r2SCAN+D3(BJ) predicts that tetragonal Sn5MgO6 in P4mm, tetragonal (-0.8% biaxial strain in the (001) plane) has a calculated Eg of 0.4 eV. Experimentally, unstrained VO2 (phase not stated) has a band gap of 0.6 eV (approximate value). r²SCAN predicts that rutile VO2 in P4_2/mnm, tetragonal (+0.5% biaxial strain in the (001) plane) (remark: doubtful) has a calculated Eg of 0.0 eV.